Computed values

HSE06+D3(BJ) run on In4Te2SeS in R3m, Al atom occupying an In lattice site (site 1 of 4), 1 in 16 finished: calculated widest gap near the Fermi level = 0.985 eV, calculated gap between filled and empty levels = 0.985 eV